Simulation summary

HSE06 hybrid DFT run on Ba₃SrI₄Br₄ [Pm] (remark: doubtful: it includes the strain energy of another functional's geometry) finished: BaIBr–SrIBr mixing energy (Pnma endmembers as reference) = 3.201 meV atom⁻¹